Calculated properties

| Crystal | Case | Theory | Remark | Result |
|---|---|---|---|---|
| a free-standing (101) film of 5 cation layers cut from tetragonal (P42/nmc) ZrO2 | indexed on a 3.6 × 3.6 × 5.2 Å cell, with 1 HF taken up on each face per 45 Å² cell | one-shot HSE06 on r2SCAN+rVV10 orbitals and geometries | this method missed its lab check; sensitive to the arrangement of H; the k-mesh can miss a band edge | ionisation energy I from bulk E_v (mean of top and bottom faces) 8.54 eV |
| substrate-free HfO2 film 6 cation layers thick, cut parallel to the (100) plane of the monoclinic P21/c crystal | biaxially strained by +1.5%, no adsorbates | HSE06 on r2SCAN+rVV10 geometries | not checked against measurements; the k-mesh can miss a band edge | ionisation energy (mean of both faces) 8.27 eV; E_vac − E_CBM averaged over both faces 3.11 eV; calculated bandgap (counting any surface states) 5.16 eV |
| a free-standing (101) film of 8 cation layers cut from polar orthorhombic (Pca21) Hf0.5Zr0.5O2 | polar axis c, Hf and Zr in alternate planes, with 4 H2O taken up on each face and 1 × (H⁺ taken off on the positive face and H⁺ added on the negative face) per 37 Å² cell | one-shot HSE06 on r2SCAN+rVV10 orbitals and geometries | this method missed its lab check; some molecules are loosely bound and turn easily; sensitive to the arrangement of H; the k-mesh can miss a band edge | bulk-referenced IP on the positive side of the polarization 7.04 eV; depth of the bulk valence band maximum below the vacuum level of the negative polar face 5.71 eV |
| free-standing HfO2 slab (parent phase: tetragonal P42/nmc, orientation: (101), cation layers: 6) | bare slab with 2 Sm replacing surface-layer Hf and 1 oxygen vacancy per 45 Å² in-plane cell, indices in the 3.6 × 3.6 × 5.2 Å basis | one-shot HSE06 on r2SCAN+rVV10 orbitals and geometries | not checked against measurements; the doped film is only metastable; the k-mesh can miss a band edge; 4f levels left out | ionization energy (IE) on the side nearer the dopant atoms 7.67 eV; far-side ionization potential (IP) 7.88 eV; electron affinity of the surface near the dopants 1.91 eV; electron affinity χ on the far side of the film 2.12 eV; calculated bandgap (counting any surface states) 5.76 eV |
| a free-standing (001) film of 6 cation layers cut from anatase (I41/amd) TiO2 | 2×2 cell, with 1 × (O replaced by 2 Cl) on each face per 57 Å² cell | one-shot HSE06 on r2SCAN+rVV10 orbitals and geometries | not checked against measurements; the k-mesh can miss a band edge | ionisation energy (mean of both faces) 8.15 eV |